Calculated properties

bare C54 TiSi$_2$(001) surface, reaction Ru(chd)(CO)3 → C9H7O3Ru* + H* (by C-H scission; Ru(chd)(CO)3 = tricarbonyl(1,3-cyclohexadiene)ruthenium), 1.57 nm² cell, gas at 10 Pa; transition-state theory on optB88-vdW//r²SCAN+rVV10 (remark: r2SCAN+rVV10 missed its lab check on sticking probabilities; assumes that the H is carried off; includes a rearrangement of the surface; the adsorbed molecule has a nearly broken bond; the product is barely a minimum; the slab has a lower form; with estimated vibrations); log10 of the net turnover frequency in s⁻¹ at 150 °C, neglecting competing reactions: 3.0; log10 of the net turnover frequency in s⁻¹ at 250 °C, neglecting competing reactions: 4.1; log10 of the net turnover frequency in s⁻¹ at 350 °C, neglecting competing reactions: 4.1; log10 of the net turnover frequency in s⁻¹ at 450 °C, neglecting competing reactions: 4.1
amorphous HfO$_2$ film surface with an areal OH density of 6.7/nm², reaction pyrrole → NC4H4* + H* (by N-H scission), 1.19 nm² cell, gas at 10 Pa; transition-state theory on r²SCAN+rVV10 (remark: this method missed its lab check on sticking probabilities; a higher saddle may lie on the way; an approximate top, which may be no true saddle; one patch of a glass that a learned potential made; the product can fall back, so it assumes a further step that takes 1 s; with estimated vibrations); log10 of the net turnover frequency in s⁻¹ at 150 °C, neglecting competing reactions: -4.3; log10 of the net turnover frequency in s⁻¹ at 250 °C, neglecting competing reactions: -6.0; log10 of the net turnover frequency in s⁻¹ at 350 °C, neglecting competing reactions: -7.1; log10 of the net turnover frequency in s⁻¹ at 450 °C, neglecting competing reactions: -7.9
bare Ru(0001), reaction HfCp(NMe2)3 → Hf(C5H5)(NMe2)2* + NMe2* (HfCp(NMe2)3 = (cyclopentadienyl)tris(dimethylamido)hafnium) at a full inhibitor layer of benzenethiol (bound by PhSH → C6H5* + S* + ½ H2; 1.9 per nm²), 1.57 nm² cell, gas at 10 Pa; transition-state theory on optB88-vdW//r²SCAN+rVV10 (remark: not checked against measurements; from a constrained structure, not a true saddle; the inhibitors move aside, over an unknown barrier; the product can fall back, so it assumes a further step that takes 1 s; with estimated vibrations); log10 of the net turnover frequency in s⁻¹ at 150 °C, neglecting competing reactions: -14.7; log10 of the net turnover frequency in s⁻¹ at 250 °C, neglecting competing reactions: -15.8; log10 of the net turnover frequency in s⁻¹ at 350 °C, neglecting competing reactions: -16.5
amorphous Al$_2$O$_3$ film surface with an areal OH density of 7.2/nm², reaction O-H* + MoO2Cl2 → O-MoO2Cl* + HCl at a full inhibitor layer of pyridine (bound by pyridine → pyridine*; 0.9 per nm²), 1.11 nm² cell, gas at 10 Pa; transition-state theory on rev-vdW-DF2//r²SCAN+rVV10 (remark: not checked against measurements; one patch of a glass that a learned potential made; the slab has a lower form; with estimated vibrations); log10 of the net turnover frequency in s⁻¹ at 250 °C, neglecting competing reactions: 4.2; log10 of the net turnover frequency in s⁻¹ at 400 °C, neglecting competing reactions: 4.0; log10 of the net turnover frequency in s⁻¹ at 550 °C, neglecting competing reactions: 3.6
bare TiN(100), reaction [C4H9O3P]H* + MoO2Cl2 → [C4H9O3P]MoOCl2(OH)* at a full inhibitor layer of butylphosphonic acid (bound by BuPO3H2 → PC4H10O3* + ½ H2; 5.6 per nm²), 1.78 nm² cell, gas at 10 Pa; transition-state theory on r²SCAN+rVV10 (remark: not checked against measurements; a higher saddle may lie on the way; the product can fall back, so it assumes a further step that takes 1 s; with estimated vibrations); log10 of the net turnover frequency in s⁻¹ at 250 °C, neglecting competing reactions: -32.2; log10 of the net turnover frequency in s⁻¹ at 400 °C, neglecting competing reactions: -28.4; log10 of the net turnover frequency in s⁻¹ at 550 °C, neglecting competing reactions: -26.0
non-crystalline Si$_3$N$_4$ with 4.3 surface NH$_2$ and 4.3 surface NH per square nanometer, reaction [C2H2N3]* + HfCp(NMe2)3 → NMe2* + [C2H2N3]Hf(C5H5)(NMe2)2 (HfCp(NMe2)3 = (cyclopentadienyl)tris(dimethylamido)hafnium) at a full inhibitor layer of 1,2,4-triazole (bound by triazole + NH2* → C2H2N3* + NH3; 3.4 per nm²), less one molecule per cell,, 1.16 nm² cell, gas at 10 Pa; transition-state theory on ωB97M-V//r²SCAN+rVV10 (remark: not checked against measurements; a lower path may exist; its edge-sharing tetrahedra may be unusually reactive; one patch of a glass that a learned potential made; the slab has a lower form; with estimated vibrations); log10 of the net turnover frequency in s⁻¹ at 150 °C, neglecting competing reactions: -16.5; log10 of the net turnover frequency in s⁻¹ at 250 °C, neglecting competing reactions: -14.4; log10 of the net turnover frequency in s⁻¹ at 350 °C, neglecting competing reactions: -13.0
Si(100)-(2×1):Cl with one Cl per dimer atom, reaction HfCl4 → HfCl4 (which only trades Cl with the surface, and is left with no bond to it), 1.18 nm² cell, gas at 10 Pa; transition-state theory on rev-vdW-DF2//r²SCAN+rVV10 (remark: this method missed its lab check on sticking probabilities; a product has no bond to the surface, and might desorb; the product can fall back, so it assumes a further step that takes 1 s); log10 of the net turnover frequency in s⁻¹ at 150 °C, neglecting competing reactions: -9.9; log10 of the net turnover frequency in s⁻¹ at 250 °C, neglecting competing reactions: -10.4; log10 of the net turnover frequency in s⁻¹ at 350 °C, neglecting competing reactions: -10.6; log10 of the net turnover frequency in s⁻¹ at 450 °C, neglecting competing reactions: -10.8
clean Cu(111), reaction [I]* + HfCp(NMe2)3 → NMe2* + [I]Hf(C5H5)(NMe2)2 (HfCp(NMe2)3 = (cyclopentadienyl)tris(dimethylamido)hafnium) at a full inhibitor layer of iodoethane (bound by EtI → C2H5* + I*; 2.7 per nm²), 1.48 nm² cell, gas at 10 Pa; transition-state theory on r²SCAN+rVV10 (remark: not checked against measurements; from a constrained structure, not a true saddle; with estimated vibrations); log10 of the net turnover frequency in s⁻¹ at 150 °C, neglecting competing reactions: -15.6; log10 of the net turnover frequency in s⁻¹ at 250 °C, neglecting competing reactions: -13.1; log10 of the net turnover frequency in s⁻¹ at 350 °C, neglecting competing reactions: -11.4
bare Mo(110), reaction MoCl5 → MoCl4* + Cl* at a full inhibitor layer of imidazole (bound by imidazole → C3H3N2* + ½ H2; 5.9 per nm²), 1.54 nm² cell, gas at 10 Pa; transition-state theory on optB88-vdW//r²SCAN+rVV10 (remark: not checked against measurements; each molecule is taken to wait as the bound ion; the adsorbed precursor is ionized, so this holds only at about one per cell; the product can fall back, so it assumes a further step that takes 1 s; with estimated vibrations); log10 of the net turnover frequency in s⁻¹ at 250 °C, neglecting competing reactions: -8.0; log10 of the net turnover frequency in s⁻¹ at 400 °C, neglecting competing reactions: -6.4; log10 of the net turnover frequency in s⁻¹ at 550 °C, neglecting competing reactions: -5.5
Cu2O(100) with 5.6 bridging OH per nm² (a model of copper's native oxide), reaction [C2H3O2]* + HfCl4 → Cl* + [C2H3O2]HfCl3* at a full inhibitor layer of acetic acid (bound by AcOH + OH* → C2H3O2* + H2O; 5.6 per nm²), less one molecule per cell,, 1.43 nm² cell, gas at 10 Pa; transition-state theory on optB88-vdW//r²SCAN+rVV10 (remark: not checked against measurements; the product can fall back, so it assumes a further step that takes 1 s; with estimated vibrations); log10 of the net turnover frequency in s⁻¹ at 150 °C, neglecting competing reactions: -5.4; log10 of the net turnover frequency in s⁻¹ at 250 °C, neglecting competing reactions: -4.4; log10 of the net turnover frequency in s⁻¹ at 350 °C, neglecting competing reactions: -4.0
hydroxylated monoclinic ZrO2(-111), with 4.5 bridging OH per nm², reaction O-H* + MoO2Cl2 → O-MoO2Cl* + HCl at a full inhibitor layer of butanethiol (bound by BuSH + OH* → C4H9S* + H2O; 3.0 per nm²), less one molecule per cell,, 1.33 nm² cell, gas at 10 Pa; transition-state theory on r²SCAN+rVV10 (remark: not checked against measurements; from a constrained structure, not a true saddle; the products lie above the transition state; the separated products may be too high; with estimated vibrations); log10 of the net turnover frequency in s⁻¹ at 250 °C, neglecting competing reactions: -1.3; log10 of the net turnover frequency in s⁻¹ at 400 °C, neglecting competing reactions: 2.3; log10 of the net turnover frequency in s⁻¹ at 550 °C, neglecting competing reactions: 3.7
amorphous SiO2 with 4.1 OH per nm², reaction Ru(dmbd)(CO)3 → Ru(dmbd)(CO)2* + CO (Ru(dmbd)(CO)3 = tricarbonyl(2,3-dimethylbutadiene)ruthenium) at a full inhibitor layer of trimethoxy(propyl)silane (bound by Si(nPr)(OMe)3 + H* → SiC5H13O2* + CH4O; 2.8 per nm²), 1.45 nm² cell, gas at 10 Pa; transition-state theory on r²SCAN+rVV10 (remark: not checked against measurements; from a constrained structure, not a true saddle; one patch of a glass that a learned potential made; the final products' energy is unknown; the slab has a lower form; with estimated vibrations); log10 of the net turnover frequency in s⁻¹ at 150 °C, neglecting competing reactions: -55.2; log10 of the net turnover frequency in s⁻¹ at 250 °C, neglecting competing reactions: -45.4; log10 of the net turnover frequency in s⁻¹ at 350 °C, neglecting competing reactions: -38.6
clean W(110), reaction Mo(PhEt)2 → C16H19Mo* + H* (by C-H scission; Mo(PhEt)2 = bis(ethylbenzene)molybdenum) at a full inhibitor layer of (dimethylamino)trimethylsilane (bound by SiMe3(NMe2) → SiC5H14N* + ½ H2; 2.0 per nm²), 1.48 nm² cell, gas at 10 Pa; transition-state theory on r²SCAN+rVV10 (remark: not checked against measurements; a structure isn't fully relaxed; an unconfirmed saddle; assumes that the H is carried off; other bonds change too; the inhibitors move aside, over an unknown barrier; with estimated vibrations); log10 of the net turnover frequency in s⁻¹ at 150 °C, neglecting competing reactions: -4.0; log10 of the net turnover frequency in s⁻¹ at 250 °C, neglecting competing reactions: -3.8; log10 of the net turnover frequency in s⁻¹ at 350 °C, neglecting competing reactions: -3.7
OH-terminated a-WO$_3$ (4.1 OH/nm²) as a model for tungsten native oxide, reaction O-H* + Ru(dmpd)2 → O-Ru(dmpd)* + Hdmpd (Ru(dmpd)2 = bis(2,4-dimethylpentadienyl)ruthenium), 1.46 nm² cell, gas at 10 Pa; transition-state theory on HSE06-D3(BJ)//r²SCAN+rVV10 (remark: r2SCAN+rVV10 missed its lab check on sticking probabilities; a lower path may exist; one patch of a glass that a learned potential made; the saddle may be that of another motion); log10 of the net turnover frequency in s⁻¹ at 150 °C, neglecting competing reactions: 4.2; log10 of the net turnover frequency in s⁻¹ at 250 °C, neglecting competing reactions: 4.1; log10 of the net turnover frequency in s⁻¹ at 350 °C, neglecting competing reactions: 4.1; log10 of the net turnover frequency in s⁻¹ at 450 °C, neglecting competing reactions: 4.1
amorphous Ta$_2$O$_5$ film surface with an areal OH density of 4.7/nm², reaction [C5H7O2]* + Hf(NMe2)4 → NMe2* + [C5H7O2]Hf(NMe2)3* (Hf(NMe2)4 = tetrakis(dimethylamido)hafnium) at a full inhibitor layer of acetylacetone (enol) (bound by Hacac + OH* → C5H7O2* + H2O; 3.1 per nm²), 1.27 nm² cell, gas at 10 Pa; transition-state theory on rev-vdW-DF2//r²SCAN+rVV10 (remark: not checked against measurements; a product has no bond to the surface, and might desorb; an unconfirmed saddle; one patch of a glass that a learned potential made; other bonds change too; the slab has a lower form; with estimated vibrations); log10 of the net turnover frequency in s⁻¹ at 150 °C, neglecting competing reactions: -23.5; log10 of the net turnover frequency in s⁻¹ at 250 °C, neglecting competing reactions: -20.3; log10 of the net turnover frequency in s⁻¹ at 350 °C, neglecting competing reactions: -18.1
Mo native oxide, modeled as a-MoO$_3$ with 4.1 OH/nm², reaction O-H* + MoF6 → O-MoF5* + HF, 1.46 nm² cell, gas at 10 Pa; transition-state theory on ωB97M-V//r²SCAN+rVV10 (remark: r2SCAN+rVV10 missed its lab check on sticking probabilities; a higher saddle may lie on the way; an unconfirmed saddle; an upper limit; from a constrained structure, not a true saddle; one patch of a glass that a learned potential made); log10 of the net turnover frequency in s⁻¹ at 150 °C, neglecting competing reactions: -9.4; log10 of the net turnover frequency in s⁻¹ at 250 °C, neglecting competing reactions: -7.6; log10 of the net turnover frequency in s⁻¹ at 350 °C, neglecting competing reactions: -6.4; log10 of the net turnover frequency in s⁻¹ at 450 °C, neglecting competing reactions: -5.4